Computed values

Hf₄CuZn₃ (P4/mmm, #123), neutral Hf-on-Cu antisite (Hf_Cu), supercell size: 32 atoms, reference: pure elements by HSE06 (remark: doubtful: it includes the strain energy of another functional's geometry) => formation energy E_f 1.61 eV
NiAgS₄ (P2/c, #13), neutral S-on-Ni antisite (S_Ni), supercell size: 24 atoms, reference: pure elements by BEEF-vdW (remark: doubtful: it includes the strain energy of another functional's geometry) => formation energy E_f 1.77 eV
Ta₄Ga₂N (Pbam, #55), neutral Ta vacancy (V_Ta) (15-fold site), supercell size: 28 atoms, reference: pure elements by HSE06 (remark: doubtful: it includes the strain energy of another functional's geometry) => formation energy E_f 2.71 eV
Mg₂Nb₂O₇ (P1̄, #2), neutral Nb self-interstitial (Nbᵢ), supercell size: 44 atoms, reference: pure elements by r2SCAN+D3(BJ)-ATM => formation energy E_f 2.14 eV
CaMg2Al2N4 (Cm), neutral Al vacancy (site 2 of 2), 27-atom cell, from the pure elements by r2SCAN => formation energy E_f 8.59 eV
Ba₃In₅ (P6₃/mmc, #194), neutral Ba vacancy (V_Ba) (14-fold site), 32-atom cell, Ba-rich growth conditions by HSE06 (remark: doubtful: it includes the strain energy of another functional's geometry) => formation energy E_f 2.17 eV
Ti₅VC₃N₃ (Pm, #6), neutral Ti vacancy (Vac_Ti) (next to 1 C and 5 N), supercell size: 24 atoms, reference: pure elements by HSE06 (remark: doubtful: it includes the strain energy of another functional's geometry) => formation energy E_f 4.67 eV
ordered In₀.₁₂₅Al₀.₈₇₅N (Cm, #8), neutral Al vacancy (V_Al) (site 3 of 5), supercell size: 32 atoms, reference: pure elements by r2SCAN => formation energy E_f 9.03 eV